Computed values

* ordered AlAs0.25P0.75 (space group No. 156): WC harmonic average of the effective mass of holes over crystal directions 0.361 m0
* Ag3VSSe3 (space group R3m): r2SCAN+rVV10 (remark: doubtful) m_e* 4.10 m0
* Ca3TaO4 (space group No. 13): HISS V/N 12.4 Å³/atom
* MgZn2CdSTe3 (space group Pm): PET-MAD-S 1.6+D3(BJ) (machine-learned potential) G_Hill 18.12 GPa, Hill-averaged Young's modulus 48.23 GPa, highest Γ-point phonon frequency of the simulation cell 337.8 cm^-1, alloy formation enthalpy from the Pm parent compounds MgZn3STe3 and MgCd3STe3 -17.18 meV atom⁻¹, Poisson's ratio (Voigt–Reuss–Hill average) 0.331, polycrystalline longitudinal sound velocity 3.780 km s⁻¹
* BeZn3Se4 (space group P-43m): r2SCAN+D3(BJ) computed band-gap energy 2.56 eV
* MgCdVO4 (space group Cm): MACE-MPA-0 (machine-learned potential) V/N 13.0 Å³/atom
* ordered Cd0.6Zn0.4S0.8Se0.2 (space group No. 160): AM05 computed band-gap energy 0.78 eV
* SnO2 (space group No. 87): DFT-r2SCAN (remark: without LO-TO splitting) top zone-centre optical mode 748 cm^-1 [lab value: SnO2 (rutile, P42/mnm): highest zone-centre phonon 782 cm⁻¹ (single crystal, B2g)]
* PbGe (space group No. 44): SevenNet-l3i5 (machine-learned potential) (remark: without LO-TO splitting) top zone-centre optical mode 213 cm^-1
* L21 ScCu2In: DFT-PBEsol density of states within about 0.2 eV of the Fermi energy 0.369 states/eV per atom, mean magnitude of the group velocity on the Fermi surface 5.953 10⁵ m/s
* ZrTa3Si4Te4 (space group No. 107), +2.4% biaxial (001) strain at constant perpendicular cell length: r2SCAN+D3(BJ) (remark: without LO-TO splitting) top zone-centre optical mode 391 cm^-1
* MoPdNi2Ge2 (space group No. 99): rev-vdW-DF2 (remark: doubtful: it includes the strain energy of another functional's geometry) formation energy per atom -0.24 eV per atom
* AcLaTl2Se2S2 (space group No. 10): SG4 V/N 30.4 Å³/atom
* YTaN2 (space group No. 166): DFT-HSE06 elastic stiffness coefficient c13 170.4 GPa, elastic stiffness coefficient c33 463.2 GPa, elastic stiffness coefficient c44 187.2 GPa, Poisson's ratio (Voigt–Reuss–Hill average) 0.247, polycrystalline longitudinal sound velocity 6.767 km s⁻¹, aggregate shear-wave velocity V_S 3.922 km s⁻¹
* TaWV2S8 (space group No. 25): rVV10 formation energy per atom -0.99 eV per atom
* ordered In0.5Ga0.5As0.5Sb0.5 (space group No. 11), in the unit cell of InGaPSb: optB86b-vdW computed band-gap energy 0.00 eV